First-principles data

SOGGA11 gives intermetallic Rh<sub>2</sub>AgCu<sub>3</sub> (No. 123) a total magnetic moment per atom of 0.13 Bohr magnetons per atom.
GGA-PBEsol gives the zinc ruthenium boride ZnRu<sub>2</sub>B<sub>2</sub> (No. 127) a DOS within ~0.2 eV of E<sub>F</sub> of 0.368 states/eV per atom.
HSE06 predicts that ZrGeO<sub>4</sub> (No. 65) (biaxially strained by +0.8% in the (010) plane) has a first-shell Ge bond distance (max.) of 1.961 Å and an out-of-plane strain normal to (010) of -0.160 %.
r²SCAN gives HfAg2 (P6/mmm) (on the lattice of HfCu2) a theoretical band-gap energy of 0.00 eV.
GGA-PBEsol gives CoPS (No. 31) (remark: without LO-TO splitting) a maximum zone-center phonon frequency (no LO-TO splitting) of 464 1/cm.
PET-OMAD-S (machine-learned potential) gives intermetallic PtPd<sub>3</sub> (No. 65) (remark: without LO-TO splitting) a maximum zone-center phonon frequency (no LO-TO splitting) of 237 1/cm.
r²SCAN+D3(BJ) predicts that AuAsS<sub>2</sub> (No. 6) (keeping the AuPS<sub>2</sub> lattice) has a theoretical E<sub>g</sub>^dir of 0.753 eV.
GGA-PBEsol predicts that IrSbTe (No. 198) has a formation energy per atom of -0.42 eV atom⁻¹.
GGA-PBEsol predicts that TaRe<sub>2</sub>S<sub>5</sub>Se (No. 156) (remark: doubtful: it includes the strain energy of another functional's geometry) has a formation energy per atom of -0.59 eV atom⁻¹.
LAK predicts that intermetallic AuPd (No. 141) has a DOS within ~0.2 eV of E<sub>F</sub> of 0.411 states/eV per atom.
r²SCAN predicts that Ga<sub>2</sub>Al<sub>2</sub>AsBi<sub>3</sub> (No. 156) has a volumetric mass density of 6.241 g/cm^3, a mean NN distance of 2.639 Å, a unit-cell parameter a of 4.366 Å, a c-axis length of 14.43 Å and a mean bond length between the Bi site and its 4 nearest neighbours of 2.721 Å.
HSE06 predicts that Zr2Mo3N5 (P-6m2) has a theoretical band-gap energy of 0.00 eV.